Within DD-PBE0 on HSE06 geometries, the point defect Al_Hf in monoclinic hafnium dioxide (charge +1, spin 1, about C1 symmetry) (remark: a lower, rearranged state exists) is found to have a net spin on all the Al atoms of -0.01 electrons, a net spin on all the Hf atoms of -0.06 electrons and a net spin on all the O atoms of 2.07 electrons.

The V_O-Al_Hf complex in hafnium zirconate (space group Pc) (polar orthorhombic phase, Hf and Zr in alternate (001) planes, charge 0, spin 1/2, on the O site with 2 Hf and 2 Zr at a mean 2.19 Å, about C1 symmetry) was studied in r2SCAN on HSE06 geometries, where its net spin on all the Al atoms equals 0.00 electrons, its net spin on all the Hf atoms equals 0.28 electrons, its net spin on all the O atoms equals 0.31 electrons and its net spin on all the Zr atoms equals 0.41 electrons.

The point defect Al_Si in α-quartz silicon dioxide (space group P3₂21) (charge +1, spin 1, about C2 symmetry) was studied in r2SCAN on HSE06 geometries (remark: HSE06, which gave the structure, may spread the hole too far), where its net spin on all the Al atoms equals -0.02 electrons, its net spin on all the O atoms equals 2.07 electrons and its net spin on all the Si atoms equals -0.05 electrons.

The V_O-Ge_Al complex in corundum (aluminium oxide) (charge -2, spin 1/2, about C1 symmetry) was studied in DD-PBE0 on HSE06 geometries, where its net spin on all the Al atoms equals 0.16 electrons, its net spin on all the Ge atoms equals 0.52 electrons and its net spin on all the O atoms equals 0.32 electrons.

The point defect Al_N in wurtzite aluminium nitride (charge -1, spin 1/2, about Cs symmetry) was studied in DD-PBE0 on HSE06 geometries, where its net spin on all the Al atoms equals 0.74 electrons and its net spin on all the N atoms equals 0.26 electrons.

Within PBEsol on HSE06 geometries, the V_Zn-Al_Zn complex in indium gallium zinc oxide (space group P2/m) (Ga and Zn ordered in rows, charge 0, spin 1/2, about C1 symmetry) (remark: this charge is never the stable one) is found to have a net spin on all the Al atoms of 0.00 electrons, a net spin on all the Ga atoms of -0.01 electrons, a net spin on all the In atoms of 0.00 electrons, a net spin on all the O atoms of 0.98 electrons and a net spin on all the Zn atoms of 0.04 electrons.

Within HSE, the Nᵢ-Al_Ga complex in alpha-gallium(III) nitride (charge +2, spin 1/2, about C1 symmetry) is found to have a net spin on all the Al atoms of 0.01 electrons, a net spin on all the Ga atoms of 0.07 electrons and a net spin on all the N atoms of 0.92 electrons.

The Feᵢ-Al_Si complex in diamond cubic elemental silicon (space group Fd3̄m) (charge +1, spin 2, about Cs symmetry) was studied in r2SCAN on HSE06 geometries, where its net spin on all the Al atoms equals 0.10 electrons, its net spin on all the Fe atoms equals 2.80 electrons and its net spin on all the Si atoms equals 1.11 electrons.